[CCSD(T)//PBE0-D3(BJ)] the gas-phase reaction GeMe3(SiMe3) → GeMe3 + SiMe3: BDE_298 = 318.9 kJ mol⁻¹
[PBE0-D3(BJ)] the gas-phase reaction MgCp(OtBu) → MgCp + OtBu (remark: not checked against measurements): BDE_298 = 377.0 kJ mol⁻¹, reaction entropy change at 298 K, 1 bar = 171 J/(mol K)
[CCSD(T)//PBE0-D3(BJ)] gas-phase reaction ZnEt2(OH2) → ZnEt2 + H2O (remark: not checked against measurements): BDE_298 = 22.0 kJ mol⁻¹
[CCSD(T)//PBE0-D3(BJ)] gas-phase reaction TePh2 → TePh + Ph (remark: not checked against measurements): BDE_298 = 269.4 kJ mol⁻¹
[r2SCAN-D4//PBE0-D3(BJ)] gas-phase reaction WF4Cl2 → WF4Cl + Cl: BDE_298 = 324.4 kJ mol⁻¹
[PBE0-D3(BJ)] gas-phase reaction PbMe → Pb + Me (remark: spin-orbit coupling is treated only roughly): BDE_298 = 142.3 kJ mol⁻¹, reaction entropy change at 298 K, 1 bar = 98 J/(mol K)
[ωB97M(2)//PBE0-D3(BJ)] gas-phase reaction TiF(OH)3 → Ti(OH)3 + F: BDE_298 = 558.5 kJ mol⁻¹
[ωB97M-V//PBE0-D3(BJ)] gas-phase reaction GeMeCl3 → GeCl3 + Me: BDE_298 = 328.4 kJ mol⁻¹, G(products) − G(reactants) at 298 K and 1 bar = 280 kJ mol⁻¹, G(products) − G(reactants) at 500 K and 1 bar = 247 kJ mol⁻¹, G(products) − G(reactants) at 700 K and 1 bar = 214 kJ mol⁻¹
[ωB97M-V//PBE0-D3(BJ)] gas-phase reaction Si(NH2)(OMe)3 → Si(NH2)(OMe)2 + OMe (remark: not checked against measurements): BDE_298 = 515.9 kJ mol⁻¹, G(products) − G(reactants) at 298 K and 1 bar = 463 kJ mol⁻¹, G(products) − G(reactants) at 500 K and 1 bar = 426 kJ mol⁻¹, G(products) − G(reactants) at 700 K and 1 bar = 389 kJ mol⁻¹
[ωB97M-V//PBE0-D3(BJ)] the gas-phase reaction AlH2(NMe2) → AlH(NMe2) + H (remark: not checked against measurements): BDE_298 = 367.9 kJ mol⁻¹, G(products) − G(reactants) at 298 K and 1 bar = 332 kJ mol⁻¹, G(products) − G(reactants) at 500 K and 1 bar = 306 kJ mol⁻¹, G(products) − G(reactants) at 700 K and 1 bar = 281 kJ mol⁻¹
[r2SCAN-D4//PBE0-D3(BJ)] gas-phase reaction SiH3Cl → SiH2Cl + H: BDE_298 = 364.6 kJ mol⁻¹
[ωB97M(2)//PBE0-D3(BJ)] gas-phase reaction SeI → Se + I (remark: spin-orbit coupling is treated only roughly): BDE_298 = 188.7 kJ mol⁻¹
[ωB97M-V//PBE0-D3(BJ)] the gas-phase reaction ZnH(OH) → ZnH + OH (remark: not checked against measurements): BDE_298 = 427.1 kJ mol⁻¹, G(products) − G(reactants) at 298 K and 1 bar = 386 kJ mol⁻¹, G(products) − G(reactants) at 500 K and 1 bar = 359 kJ mol⁻¹, G(products) − G(reactants) at 700 K and 1 bar = 331 kJ mol⁻¹
[r2SCAN-D4//PBE0-D3(BJ)] gas-phase reaction BMe2(acac) → BMe(acac) + Me, acac: acetylacetonato (remark: not checked against measurements): BDE_298 = 202.8 kJ mol⁻¹
[PBE0-D3(BJ)] gas-phase reaction AlHEt2 → AlEt2 + H (remark: not checked against measurements): BDE_298 = 333.0 kJ mol⁻¹, reaction entropy change at 298 K, 1 bar = 107 J/(mol K)
[PBE0-D3(BJ)] the gas-phase reaction Fe(CO)4(py) → Fe(CO)4 + pyridine, py: pyridine (remark: this method missed its lab check; a ground state's spin is unsure): BDE_298 = 105.9 kJ mol⁻¹, reaction entropy change at 298 K, 1 bar = 189 J/(mol K)
[PBE0-D3(BJ)] the gas-phase reaction CuCp(NH3) → CuCp + NH3 (remark: this method missed its lab check): BDE_298 = 143.0 kJ mol⁻¹, reaction entropy change at 298 K, 1 bar = 101 J/(mol K)
[PBE0-D3(BJ)] the gas-phase reaction LaEtCl2 → LaCl2 + Et (remark: not checked against measurements): BDE_298 = 263.6 kJ mol⁻¹, reaction entropy change at 298 K, 1 bar = 172 J/(mol K)
[CCSD(T)//PBE0-D3(BJ)] gas-phase reaction NbCl5(thf) → NbCl5 + THF, thf: tetrahydrofuran (remark: not checked against measurements): BDE_298 = 99.2 kJ mol⁻¹
[ωB97M-V//PBE0-D3(BJ)] the gas-phase reaction In(MeCp)3 → In(MeCp)2 + MeCp (remark: not checked against measurements; a species has a lower, rearranged form): BDE_298 = 207.0 kJ mol⁻¹, G(products) − G(reactants) at 298 K and 1 bar = 142 kJ mol⁻¹, G(products) − G(reactants) at 500 K and 1 bar = 95 kJ mol⁻¹, G(products) − G(reactants) at 700 K and 1 bar = 49 kJ mol⁻¹
[CCSD(T)//PBE0-D3(BJ)] the gas-phase reaction Hf(SiMe3)Cl3 → HfCl3 + SiMe3 (remark: not checked against measurements): BDE_298 = 257.9 kJ mol⁻¹
[PBE0-D3(BJ)] the gas-phase reaction Ni(CO)3(N2) → Ni(CO)3 + N2 (remark: this method missed its lab check): BDE_298 = 28.2 kJ mol⁻¹, reaction entropy change at 298 K, 1 bar = 135 J/(mol K)
[CCSD(T)//PBE0-D3(BJ)] gas-phase reaction NiCl2(CO) → NiCl2 + CO (remark: a ground state's spin is unsure; the program warned about an electronic state): BDE_298 = 67.1 kJ mol⁻¹
[ωB97M-V//PBE0-D3(BJ)] the gas-phase reaction Ge(CH2Ph)Cl3 → GeCl3 + CH2Ph: BDE_298 = 275.2 kJ mol⁻¹, G(products) − G(reactants) at 298 K and 1 bar = 220 kJ mol⁻¹, G(products) − G(reactants) at 500 K and 1 bar = 179 kJ mol⁻¹, G(products) − G(reactants) at 700 K and 1 bar = 138 kJ mol⁻¹